Task: estimate the PET-OMat-S (machine-learned potential) result for SbAs3Ag4Se8 (R-3m, #166).
Answer: energy of formation -0.09 eV per atom

Task: estimate the MACE-MPA-0 (machine-learned potential) result for InGa5TeSe2S3 (Cm, #8) (remark: doubtful: it includes the strain energy of another functional's geometry).
Answer: energy of formation -0.54 eV per atom

Task: estimate the HSE result for MoRu3Al2 (P4/mmm) (remark: doubtful: it includes the strain energy of another functional's geometry).
Answer: energy of formation -0.61 eV per atom

Task: estimate the GGA-PBEsol result for YbPt5 (P6/mmm, #191) (remark: doubtful: two programs disagree under PBEsol).
Answer: energy of formation -0.59 eV per atom